First-principles data

interstitial C near the interface of nitrided SiO2 on the polar faces of 4H-SiC, 5.6 Å into the amorphous SiO2 from interface 2, the C face, (000-1), of 4H-SiC against nitrided SiO2, bonded to 2 O + 1 Si at charge +2, bonded to 1 O + 2 Si at charge -2
functional: HSE
remark: one site in one model; includes a wider rearrangement of the stack; its rebonding leaves an atom further out short of a bond; involves a charge that breaks a bond of the interface's own; the defect moves or rebonds away from this site; not converged with the cell's size; this method missed its lab check
trap energy ET − EV for the -1/-2 transition, with respect to the a-SiO2 valence band: 5.19 eV
conduction band minimum of amorphous SiO2 minus the (-1/-2) charge transition level: 2.28 eV

O-vacancy defect near the HfO2(100) (orthorhombic)/SiO2 (amorphous) interface, site in the amorphous SiO2 film, 5.7 Å off interface 1, CN = 2 (Si)
functional: HSE
remark: one site in one model; a metastable level; includes a wider rearrangement of the stack; this method missed its lab check
trap energy ET − EV for the +1/0 transition, with respect to the a-SiO2 valence band: 2.30 eV
conduction band minimum of amorphous SiO2 minus the (+1/0) charge transition level: 5.17 eV